At the transition-state theory on r2SCAN+rVV10 level, dimethylbis(methylcyclopentadienyl)hafnium adsorbed on bare (100) face of TiN (A = 1.78 nm² per cell) (remark: not checked against measurements) shows a Arrhenius activation energy of molecular desorption (250 °C) of 1.13 eV, a log10 of the prefactor of molecular desorption in s⁻¹ (250 °C) of 18.1, a log10 of the rate constant of molecular desorption in s⁻¹ (150 °C) of 4.7, a log10 of the rate constant of molecular desorption in s⁻¹ (250 °C) of 7.2, a log10 of the rate constant of molecular desorption in s⁻¹ (350 °C) of 9.0 and a log10 of the rate constant of molecular desorption in s⁻¹ (450 °C) of 10.2.
According to transition-state theory on rev-vdW-DF2//r2SCAN+rVV10, the reaction O-H* + SiH2I2 → O-SiH2I* + HI at a full inhibitor layer of (dimethylamino)trimethylsilane (bound by SiMe3(NMe2) + H* → SiC3H9* + C2H7N; 2.8 per nm²), less one molecule per cell, on amorphous SiO₂ surface with an OH density of 4.1 nm⁻² (lateral cell area 1.45 nm², under 10 Pa of gas) (remark: not checked against measurements; from a constrained structure, not a true saddle; one patch of a glass that a learned potential made; the slab has a lower form; with estimated vibrations) has a Arrhenius activation energy of the reaction from the adsorbed state (400 °C) of 0.92 eV, a log10 of the rate constant of the reaction from the adsorbed state in s⁻¹ (400 °C) of 5.2, a log10 of the reverse rate constant in s⁻¹ (400 °C) of 5.2 and a log10 of the reaction probability per collision (400 °C) of -9.2.
According to transition-state theory on r2SCAN+rVV10, the reaction Ru(cymene)(chd) → C16H21Ru* + H* (by C-H scission; Ru(cymene)(chd) = (1,3-cyclohexadiene)(p-cymene)ruthenium) at a full inhibitor layer of bis(dimethylamino)dimethylsilane (bound by SiMe2(NMe2)2 → SiC6H17N2* + ½ H2; 1.9 per nm²), less one molecule per cell, on clean ruthenium (0001) surface (lateral cell area 1.57 nm², under 10 Pa of gas) (remark: not checked against measurements; a spectator ligand has slipped on or left its metal; assumes that the H is carried off; from a constrained structure, not a true saddle; the top may be a constrained point on the way into the layer; with estimated vibrations) has a log10 of the net rate per site in s⁻¹, ignoring competing reactions (150 °C) of 3.5, a log10 of the net rate per site in s⁻¹, ignoring competing reactions (250 °C) of 3.1 and a log10 of the net rate per site in s⁻¹, ignoring competing reactions (350 °C) of 2.3.
According to transition-state theory on ωB97M-V//r2SCAN+rVV10, diethylzinc adsorbed on a full inhibitor layer of butanethiol (bound by BuSH + OH* → C4H9S* + H2O; 3.3 per nm²), less one molecule per cell, on amorphous HfO2 with 6.7 OH per nm² (1.19 nm² cell) (remark: not checked against measurements; one patch of a glass that a learned potential made; with estimated vibrations) has a Arrhenius activation energy of molecular desorption (250 °C) of 0.69 eV, a log10 of the rate constant of molecular desorption in s⁻¹ (150 °C) of 8.7, a log10 of the rate constant of molecular desorption in s⁻¹ (250 °C) of 10.3 and a log10 of the rate constant of molecular desorption in s⁻¹ (350 °C) of 11.4.
At the r2SCAN+rVV10 level, the reaction C12H28NSi* + H2O → SiMe2(nOct)(NMe2) + OH* at a full inhibitor layer of (dimethylamino)dimethyl(octyl)silane (bound by SiMe2(nOct)(NMe2) → SiC12H28N* + ½ H2; 1.3 per nm²) on bare Cu(111) (1.48 nm² cell) (remark: crowded by its periodic images) shows a H-C distance at the transition state (a bond that the reaction forms) of 1.39 Å, a O-H distance at the transition state (a bond that the reaction breaks) of 1.25 Å, a C-Cu distance at the transition state (a bond that the reaction breaks, shortest of 3) of 2.35 Å, a C-Cu distance at the transition state (a bond that the reaction breaks, longest of 3) of 3.11 Å, a N-Cu distance at the transition state (a bond that the reaction breaks) of 2.29 Å and a lower bound on the transition state's imaginary frequency of 1303 cm-1.